Simulation summary

| Crystal | System | Theory | Remark | Result |
|---|---|---|---|---|
| amorphous InGaZnO4 | Zn atom (bonded to 5 O; 3.54 Å from the defect) at an O vacancy holding one H (charge +1; as H on metal; the missing O was bonded to 1 In, 2 Ga and 1 Zn; nearest metals Ga at 1.9 Å, Zn at 2.1 Å, In at 2.3 Å, Ga at 2.5 Å and Ga at 2.9 Å) | HSE06 on r2SCAN geometries | such values missed their lab check; a learned potential made the glass | C_Q (e²qQ/h) of ⁶⁷Zn -17.4 MHz |
| amorphous multicomponent oxide with In, Ga and Zn cations in a mole ratio of 1:3:6 | Zn atom (bonded to 5 O at 1.98 to 2.34 Å), undefected host, quenched structure no. 2 | LAK on r2SCAN geometries | such values missed their lab check; a learned potential made the glass | C_Q (e²qQ/h) of ⁶⁷Zn -26.3 MHz |
| amorphous In-Zn-O with In:Zn = 1:3 | Zn atom (bonded to 4 O; 3.99 Å from the defect) at an O vacancy holding two H (charge 0; as two H on metals; the missing O was bonded to 1 In and 3 Zn; nearest metals Zn at 2.1 Å, Zn at 2.1 Å, Zn at 2.3 Å, In at 2.3 Å and Zn at 3.2 Å) | r2SCAN | such values missed their lab check; a learned potential made the glass | C_Q (e²qQ/h) of ⁶⁷Zn -16.9 MHz; η (EFG) 0.78 |
| amorphous In-Zn-O with In:Zn = 1:1 | Zn atom (neighbours O at 1.89, 1.90, 1.98 and 2.37 Å; nearest metal Zn at 2.81 Å; 2.37 Å from the defect) at interstitial H (charge +1; as a hydroxyl; nearest metals Zn at 2.4 Å, Zn at 2.6 Å, In at 2.6 Å, In at 2.8 Å and In at 3.0 Å) | HSE06 on r2SCAN geometries | such values missed their lab check; a learned potential made the glass | C_Q (e²qQ/h) of ⁶⁷Zn 39.7 MHz; η (EFG) 0.45 |